{"formula": "InSc2Te", "sg": "P63/mmc", "xc": "sX-LDA", "electronic density of states near the Fermi level (within about 0.2 eV) [states/eV per atom]": 0.522}
{"formula": "LaInTeSe", "sg": "R3m", "xc": "hybrid DFT (HSE06)", "calculated minimum direct energy gap [eV]": 1.856}
{"formula": "CH7P7O4", "sg": "Pc", "xc": "HSE06+D3", "mean first-shell distance ⟨R⟩ for the P site [angstrom]": 1.634}
{"formula": "RhRu7", "sg": "Fm-3m", "xc": "DFT (LDA)", "remark": "doubtful: it includes the strain energy of another functional's geometry", "formation energy per atom [eV atom⁻¹]": 0.11}
{"formula": "CuGa4Ir3La2", "sg": "P-4m2", "xc": "DFT (PBEsol)", "electronic density of states near the Fermi level (within about 0.2 eV) [states/eV per atom]": 0.709}
{"formula": "Al2Ni", "sg": "Fm-3m", "xc": "DFT (PBEsol)", "electronic density of states near the Fermi level (within about 0.2 eV) [states/eV per atom]": 0.432, "Fermi-surface average of v_F [10⁵ m/s]": 8.932, "G_Hill [GPa]": 55.12, "VRH Young's modulus [GPa]": 143.6, "C11 [GPa]": 198.0, "C12 [GPa]": 82.43}
{"formula": "ordered In0.5Ga0.5BP2", "sg": "P1", "xc": "hybrid DFT (HSE06)", "formation energy per atom [eV atom⁻¹]": -0.10}
{"formula": "Co3PtCu3", "sg": "Imm2", "xc": "DFT (PBEsol)", "mean atomic volume [Å³ per atom]": 11.6}
{"formula": "Ni3Te4", "sg": "C2/m", "xc": "DFT (LDA)", "mean atomic volume [Å³ per atom]": 19.5}
{"formula": "Cs2NaYbCl6", "sg": "Fm-3m", "case": "-2.4% biaxial strain in the (001) plane", "xc": "DFT (r2SCAN)", "remark": "doubtful", "harmonic average of the effective mass of holes over crystal directions [m_e]": 1.629}
{"formula": "V5Ru2Fe", "sg": "I4/mmm", "case": "-2% uniaxial strain along [001]", "xc": "DFT (r2SCAN)", "electronic density of states near the Fermi level (within about 0.2 eV) [states/eV per atom]": 0.744, "elastic strain energy [meV/atom]": 6.386, "σ_uniaxial (tensile > 0) [GPa]": -7.930}
{"formula": "MgNi4Si3Y2", "sg": "P-4m2", "case": "+0.5% biaxial strain in the (110) plane", "xc": "DFT (r2SCAN)", "electronic density of states near the Fermi level (within about 0.2 eV) [states/eV per atom]": 0.615, "elastic strain energy [meV/atom]": 0.442, "mean biaxial stress (tension positive) [GPa]": 0.972}
{"formula": "La2SbSe", "sg": "Imma", "xc": "DFT (PBEsol)", "electronic density of states near the Fermi level (within about 0.4 eV) [states/eV per atom]": 0.435}
{"formula": "Ga3Ge2O14Sr3Ta", "sg": "P321", "case": "+3% biaxial strain in the (0001) plane", "xc": "r2SCAN+D3(BJ)", "elastic strain energy [meV/atom]": 11.75, "mean biaxial stress (tension positive) [GPa]": 4.486}
{"formula": "GeMnN2", "sg": "P63/mmc", "xc": "SevenNet-l3i5 (machine-learned potential)", "formation energy per atom [eV atom⁻¹]": 0.12}
{"formula": "MnO", "sg": "P63mc", "xc": "PBEsol+DMFT", "maximum long-time d-shell magnetic moment in the paramagnetic phase [μ_B]": 4.828, "highest instantaneous on-site magnetic moment of the d electrons [μ_B]": 4.845}
{"formula": "Sc2Al", "sg": "P63/mmc", "case": "+1% biaxial strain in the (10-10) plane", "xc": "DFT (r2SCAN)", "mean atomic volume [Å³ per atom]": 21.6}
{"formula": "Ge4Lu3Sc", "sg": "Cm", "xc": "HSE12", "calculated energy band gap [eV]": 0.00}
{"formula": "B4Cr2MgV", "sg": "Pmmm", "xc": "SevenNet-l3i5 (machine-learned potential)", "mean atomic volume [Å³ per atom]": 9.4}
{"formula": "AlScSi2", "sg": "P-3m1", "xc": "DFT (r2SCAN)", "unit cell dimension a [angstrom]": 4.039, "unit-cell edge length c [angstrom]": 10.09, "D_calc [g/cm^3]": 2.986, "avg. NN distance r_NN [angstrom]": 2.520}
{"formula": "Ba2InLi6", "sg": "P-3m1", "case": "-3% uniaxial strain along [0001]", "xc": "HISS", "calculated energy band gap [eV]": 0.00}
{"formula": "Ge6Se5Te", "sg": "C2/m", "case": "-1% uniaxial strain along [010]", "xc": "MACE-MPA-0 (machine-learned potential)", "elastic strain energy [meV/atom]": 0.385, "σ_uniaxial (tensile > 0) [GPa]": -0.516}
{"formula": "Li2MgS2SiTe2", "sg": "C2", "xc": "DFT (PBEsol)", "D_calc [g/cm^3]": 3.302, "avg. NN distance r_NN [angstrom]": 2.347, "unit cell dimension a [angstrom]": 12.79, "unit-cell edge length b [angstrom]": 5.821, "unit-cell edge length c [angstrom]": 5.684, "angle between the a and c axes of the conventional cell [deg]": 113.6}
{"formula": "CoTa", "sg": "Pm-3m", "case": "-3% biaxial strain in the (001) plane, other dimensions held", "xc": "PET-OMat-S (machine-learned potential)", "remark": "not the ground state", "elastic strain energy [meV/atom]": 35.58, "mean biaxial stress (tension positive) [GPa]": -13.98}
{"formula": "In2Al3N5", "sg": "C2/m", "case": "-1% biaxial strain in the (001) plane", "xc": "DFT (r2SCAN)", "mean atomic volume [Å³ per atom]": 10.0}
{"formula": "C14H10Al2Cl4O4", "sg": "P-1", "xc": "r2SCAN+D4", "formation energy per atom [eV atom⁻¹]": -0.68}
{"formula": "CeLi2Zn3", "sg": "P6/mmm", "xc": "DFT (PBEsol)", "mean atomic volume [Å³ per atom]": 16.9}
{"formula": "Al3CoTa2", "sg": "P63/mmc", "xc": "MACE-MPA-0 (machine-learned potential)", "C44 [GPa]": 101.9, "Hill-averaged Poisson ratio": 0.268, "polycrystalline longitudinal sound velocity [km s⁻¹]": 5.858, "v_t (polycrystal) [km s⁻¹]": 3.297, "Θ_D (elastic) [K]": 445.4}
{"formula": "ordered Ba0.5Sr0.5AgP0.5Sb0.5", "sg": "Imm2", "xc": "SevenNet-0 (machine-learned potential)", "bulk modulus B [GPa]": 47}
{"formula": "Ge2Ni4Si2Zr3", "sg": "Immm", "case": "+2% biaxial strain in the (010) plane", "xc": "PET-OMat-S (machine-learned potential)", "elastic strain energy [meV/atom]": 10.49, "mean biaxial stress (tension positive) [GPa]": 5.488}
{"formula": "Ni5Ti", "sg": "Cmmm", "case": "-0.75% biaxial strain in the (001) plane", "xc": "DFT (r2SCAN)", "unit cell dimension a [angstrom]": 3.503, "unit-cell edge length b [angstrom]": 10.49, "unit-cell edge length c [angstrom]": 3.595, "D_calc [g/cm^3]": 8.584, "avg. NN distance r_NN [angstrom]": 2.459, "shortest center-to-vertex distance in the Ti coordination polyhedron [angstrom]": 2.478}
{"formula": "C6Mo2Si3V", "sg": "P3m1", "case": "+1% uniaxial strain along [1-100]", "xc": "DFT (PBEsol)", "electronic density of states near the Fermi level (within about 0.4 eV) [states/eV per atom]": 0.318, "elastic strain energy [meV/atom]": 0.957, "σ_uniaxial (tensile > 0) [GPa]": 2.692}